An O atom (bonded to 4 In; 3.04 Å from the defect) at an O vacancy (charge 0; the missing O was bonded to 3 In; nearest metals In at 1.8 Å, In at 1.9 Å, In at 2.2 Å, Zn at 3.4 Å and Zn at 3.5 Å) in amorphous In-Zn oxide (In:Zn = 5:1) was studied in LAK on r2SCAN geometries (remark: such values missed their lab check; a learned potential made the glass; it may ionize in a larger cell; includes a lasting rearrangement of the glass), where its quadrupole coupling C_Q of ¹⁷O equals -1.85 MHz.

An O atom (bonded to 2 Ga and 1 Zn at 1.81 to 1.95 Å) in amorphous Ga-Zn oxide (Ga:Zn = 2:1) (defect-free, quenched sample 4) was studied in LAK on r2SCAN geometries (remark: such values missed their lab check; a learned potential made the glass), where its quadrupole coupling C_Q of ¹⁷O equals 5.92 MHz.

Within r2SCAN, an O atom (bonded to 3 Ga; 2.76 Å from the defect) at interstitial H (charge +1; as a hydroxyl; nearest metals Zn at 2.4 Å, Ga at 2.4 Å, Zn at 2.4 Å, Ga at 2.6 Å and Zn at 3.0 Å) in a-GaZnO (Ga:Zn = 1:1) (remark: such values missed their lab check; a learned potential made the glass) is found to have a quadrupole coupling C_Q of ¹⁷O of 6.11 MHz and a field-gradient asymmetry η of 0.33.

An O atom (neighbours Zn at 1.90 Å (which has 4 O), Zn at 1.93 Å (4 O), Zn at 1.97 Å (3 O), Zn at 1.98 Å (4 O); 2.95 Å from the defect) at interstitial H (charge -1; as H on metal; nearest metals Zn at 1.6 Å, Zn at 1.8 Å, Zn at 2.9 Å, In at 2.9 Å and In at 3.1 Å) in a-InZnO (In:Zn = 2:1) was studied in r2SCAN (remark: such values missed their lab check; a learned potential made the glass; usually not the lowest form at this charge), where its quadrupole coupling C_Q of ¹⁷O equals 1.13 MHz and its field-gradient asymmetry η equals 0.49.

Within LAK on r2SCAN geometries, an O atom (bonded to 2 In, 1 Ga and 1 Zn at 1.89 to 2.49 Å) in amorphous indium gallium zinc oxide with an atomic ratio of In:Ga:Zn = 3:2:1 (quenched, defect-free, sample ID 3) (remark: such values missed their lab check; a learned potential made the glass; the sign means little, as η is near 1) is found to have a quadrupole coupling C_Q of ¹⁷O of -2.28 MHz.

An O atom (bonded to 3 In; to 2 In and 1 Ga without the defect; 3.07 Å from the defect) at interstitial H (charge -1; as a hydroxyl; nearest metals Ga at 2.3 Å, Ga at 2.5 Å, In at 2.5 Å, In at 3.2 Å and In at 3.2 Å) in a-InGaO (In:Ga = 1:1) was studied in HSE06 on r2SCAN geometries (remark: such values missed their lab check; a learned potential made the glass; metals trap two of the electrons, and in HSE06 such forms are almost never as stable as charge +1; includes a lasting rearrangement of the glass), where its quadrupole coupling C_Q of ¹⁷O equals 2.57 MHz.

Within r2SCAN with semicore states, an O atom (bonded to 1 In and 2 Ga at 1.91 to 2.10 Å) in a-InGaO (In:Ga = 1:2) (quenched, defect-free, sample ID 7) (remark: such values missed their lab check; a learned potential made the glass) is found to have a quadrupole coupling C_Q of ¹⁷O of 5.52 MHz.

Within r2SCAN with semicore states, an O atom (bonded to 4 In at 2.10 to 2.35 Å) in In₂O₃ with an amorphous structure (quenched, defect-free, sample ID 7) (remark: such values missed their lab check; a learned potential made the glass) is found to have a quadrupole coupling C_Q of ¹⁷O of 2.13 MHz.

An O atom (bonded to 3 In; 3.35 Å from the defect) at an O vacancy with one H 4.1 Å away (charge -1; as H on metal; the missing O was bonded to 3 In and 1 Ga; the metals nearest to the vacant site are In at 1.6 Å, In at 1.7 Å, In at 2.5 Å, In at 3.3 Å and In at 3.4 Å) in amorphous In-Ga-Zn oxide (In:Ga:Zn = 4:1:1) was studied in HSE06 on r2SCAN geometries (remark: such values missed their lab check; a learned potential made the glass; it may ionize in a larger cell; metals trap two of the electrons, and in HSE06 such forms are almost never as stable as charge +1), where its quadrupole coupling C_Q of ¹⁷O equals 5.56 MHz.

Within r2SCAN, an O atom (neighbours Ga at 1.82 Å (which has 4 O), Zn at 1.95 Å (4 O), Ga at 2.01 Å (4 O); 2.88 Å from the defect) at an O vacancy (charge 0; the missing O was bonded to 3 Ga; nearest metals Ga at 1.5 Å, Ga at 1.5 Å, Ga at 2.0 Å, Ga at 3.2 Å and Zn at 3.3 Å) in a-GaZnO (Ga:Zn = 5:1) (remark: such values missed their lab check; a learned potential made the glass) is found to have a quadrupole coupling C_Q of ¹⁷O of 4.83 MHz and a field-gradient asymmetry η of 0.49.

Within r2SCAN, an O atom (bonded to 4 Zn; 3.87 Å from the defect) at interstitial H (charge +1; as a hydroxyl; nearest metals Zn at 2.3 Å, Zn at 2.4 Å, In at 2.6 Å, In at 2.8 Å and In at 2.9 Å) in a-InZnO (In:Zn = 1:3) (remark: such values missed their lab check; a learned potential made the glass) is found to have a quadrupole coupling C_Q of ¹⁷O of 3.45 MHz and a field-gradient asymmetry η of 0.49.

An O atom (bonded to 2 In and 2 Zn; 3.24 Å from the defect) at an O vacancy (charge +2; the missing O was bonded to 1 In and 3 Zn; nearest metals Zn at 2.0 Å, Zn at 2.2 Å, Zn at 2.5 Å, In at 2.6 Å and In at 3.3 Å) in a-InZnO (In:Zn = 1:5) was studied in LAK on r2SCAN geometries (remark: such values missed their lab check; a learned potential made the glass), where its quadrupole coupling C_Q of ¹⁷O equals -2.10 MHz.

An O atom (bonded to 2 In and 2 Ga; 3.95 Å from the defect) at interstitial H (charge +1; as a hydroxyl; nearest metals Ga at 2.5 Å, In at 2.7 Å, In at 2.8 Å, Ga at 3.1 Å and In at 3.1 Å) in amorphous In-Ga oxide (In:Ga = 2:1) was studied in r2SCAN (remark: such values missed their lab check; a learned potential made the glass; includes a lasting rearrangement of the glass), where its quadrupole coupling C_Q of ¹⁷O equals 1.38 MHz and its field-gradient asymmetry η equals 0.67.

Within r2SCAN with semicore states, an O atom (bonded to 2 In and 1 Zn at 1.97 to 2.20 Å) in amorphous In-Ga-Zn oxide (In:Ga:Zn = 3:1:1) (defect-free, quenched sample 5) (remark: such values missed their lab check; a learned potential made the glass) is found to have a quadrupole coupling C_Q of ¹⁷O of -4.10 MHz.

An O atom (bonded to 1 In and 2 Ga; 2.79 Å from the defect) at an O vacancy (charge +2; the missing O was bonded to 3 Ga; nearest metals Ga at 2.2 Å, Ga at 2.6 Å, Ga at 2.9 Å, Ga at 3.1 Å and Ga at 3.1 Å) in a-InGaO (In:Ga = 1:5) was studied in r2SCAN (remark: such values missed their lab check; a learned potential made the glass), where its quadrupole coupling C_Q of ¹⁷O equals 5.78 MHz and its field-gradient asymmetry η equals 0.62.

Within LAK on r2SCAN geometries, an O atom (bonded to 3 Ga; 2.55 Å from the defect) at an O vacancy holding one H (charge -1; as H on metal; the missing O was bonded to 3 Ga; nearest metals Ga at 1.4 Å, Ga at 1.7 Å, Ga at 2.1 Å, Ga at 3.1 Å and Ga at 3.5 Å) in Ga₂O₃ with an amorphous structure (remark: such values missed their lab check; a learned potential made the glass; metals trap two of the electrons) is found to have a quadrupole coupling C_Q of ¹⁷O of 4.72 MHz.

An O atom (bonded to 4 In; 2.80 Å from the defect) at an O vacancy holding one H (charge +1; as H on metal; the missing O was bonded to 3 In and 1 Ga; nearest metals In at 2.1 Å, Ga at 2.2 Å, In at 2.2 Å, In at 2.5 Å and In at 3.4 Å) in a-InGaO (In:Ga = 3:1) was studied in HSE06 on r2SCAN geometries (remark: such values missed their lab check; a learned potential made the glass), where its quadrupole coupling C_Q of ¹⁷O equals 2.40 MHz.

Within r2SCAN, an O atom (bonded to 1 In and 2 Ga; 3.50 Å from the defect) at an O vacancy holding one H (charge -1; as H on metal; the missing O was bonded to 1 In, 1 Ga and 1 Zn; nearest metals Ga at 1.6 Å, In at 1.9 Å, Zn at 1.9 Å, Ga at 3.2 Å and In at 3.5 Å) in a-InGaZnO₄ obtained at a quenching rate of 3 K ps⁻¹ (remark: such values missed their lab check; a learned potential made the glass; metals trap two of the electrons, and in HSE06 such forms are almost never as stable as charge +1; includes a lasting rearrangement of the glass) is found to have a quadrupole coupling C_Q of ¹⁷O of 4.15 MHz and a field-gradient asymmetry η of 0.81.

Within r2SCAN with semicore states, an O atom (bonded to 1 In and 3 Zn at 1.92 to 2.27 Å) in amorphous indium gallium zinc oxide with an atomic ratio of In:Ga:Zn = 5:1:6 (quenched, defect-free, sample ID 6) (remark: such values missed their lab check; a learned potential made the glass; the sign means little, as η is near 1) is found to have a quadrupole coupling C_Q of ¹⁷O of 1.13 MHz.

Within HSE06 on r2SCAN geometries, an O atom (bonded to 1 Ga and 2 Zn; to 1 Ga and 3 Zn without the defect; 1.76 Å from the defect) at interstitial H (charge +1; as a hydroxyl; nearest metals Zn at 2.2 Å, Zn at 2.4 Å, Ga at 2.4 Å, In at 2.7 Å and Zn at 2.8 Å) in amorphous indium gallium zinc oxide with an atomic ratio of In:Ga:Zn = 1:3:6 (remark: such values missed their lab check; a learned potential made the glass) is found to have a quadrupole coupling C_Q of ¹⁷O of 3.35 MHz.

Within HSE06 on r2SCAN geometries, an O atom (bonded to 1 In, 1 Ga and 1 Zn; 3.85 Å from the defect) at interstitial H (charge +1; as a hydroxyl; nearest metals In at 2.6 Å, Zn at 2.7 Å, In at 2.8 Å, Zn at 2.9 Å and In at 3.0 Å) in amorphous indium gallium zinc oxide with an atomic ratio of In:Ga:Zn = 1:2:1 (remark: such values missed their lab check; a learned potential made the glass) is found to have a quadrupole coupling C_Q of ¹⁷O of 4.71 MHz.

An O atom (bonded to 3 In at 2.01 to 2.18 Å) in amorphous In-Ga-Zn oxide (In:Ga:Zn = 2:1:1) (defect-free, quenched sample 8) was studied in LAK on r2SCAN geometries (remark: such values missed their lab check; a learned potential made the glass), where its quadrupole coupling C_Q of ¹⁷O equals 3.82 MHz.

An O atom (bonded to 2 In and 2 Zn; 3.64 Å from the defect) at interstitial H (charge +1; as a hydroxyl; nearest metals Ga at 2.5 Å, In at 2.5 Å, Ga at 2.8 Å, Zn at 2.9 Å and In at 2.9 Å) in amorphous indium gallium zinc oxide with an atomic ratio of In:Ga:Zn = 2:1:3 was studied in LAK on r2SCAN geometries (remark: such values missed their lab check; a learned potential made the glass), where its quadrupole coupling C_Q of ¹⁷O equals 3.00 MHz.

Within LAK on r2SCAN geometries, an O atom (bonded to 1 In and 3 Zn at 1.93 to 2.15 Å) in a-InZnO (In:Zn = 1:1) (quenched, defect-free, sample ID 7) (remark: such values missed their lab check; a learned potential made the glass) is found to have a quadrupole coupling C_Q of ¹⁷O of -1.94 MHz.

An O atom (bonded to 4 In at 2.07 to 2.37 Å) in amorphous indium gallium zinc oxide with an atomic ratio of In:Ga:Zn = 10:1:1 (quenched, defect-free, sample ID 5) was studied in LAK on r2SCAN geometries (remark: such values missed their lab check; a learned potential made the glass), where its quadrupole coupling C_Q of ¹⁷O equals 1.89 MHz.

An O atom (bonded to 1 Ga and 3 Zn; 2.99 Å from the defect) at an O vacancy (charge 0; the missing O was bonded to 1 Ga and 3 Zn; nearest metals Zn at 1.5 Å, Ga at 1.7 Å, Zn at 2.2 Å, Zn at 2.2 Å and Zn at 3.3 Å) in a-GaZnO (Ga:Zn = 1:2) was studied in LAK on r2SCAN geometries (remark: such values missed their lab check; a learned potential made the glass; the sign means little, as η is near 1), where its quadrupole coupling C_Q of ¹⁷O equals 1.54 MHz.

Within r2SCAN, an O atom (of a hydroxyl; neighbours Zn at 1.98 Å (which has 4 O), In at 2.27 Å (5 O), In at 2.31 Å (5 O); H at 0.988 Å; 0.99 Å from the defect) at two interstitial H from a split H2 (charge 0; as one H on metal and a hydroxyl; the metals nearest to either H are Zn at 1.6 Å, Zn at 2.5 Å, In at 2.6 Å, In at 2.6 Å and In at 2.8 Å) in amorphous indium gallium zinc oxide with an atomic ratio of In:Ga:Zn = 1:1:2 (remark: such values missed their lab check; a learned potential made the glass) is found to have a quadrupole coupling C_Q of ¹⁷O of -4.71 MHz and a field-gradient asymmetry η of 0.27.

An O atom (bonded to 1 In, 1 Ga and 1 Zn; 3.20 Å from the defect) at an O vacancy (charge +2; the missing O was bonded to 2 Ga and 1 Zn; nearest metals Zn at 2.0 Å, Ga at 2.3 Å, Ga at 2.6 Å, In at 3.0 Å and Ga at 3.7 Å) in amorphous indium gallium zinc oxide with an atomic ratio of In:Ga:Zn = 1:4:1 was studied in HSE06 on r2SCAN geometries (remark: such values missed their lab check; a learned potential made the glass; includes a lasting rearrangement of the glass), where its quadrupole coupling C_Q of ¹⁷O equals 5.77 MHz.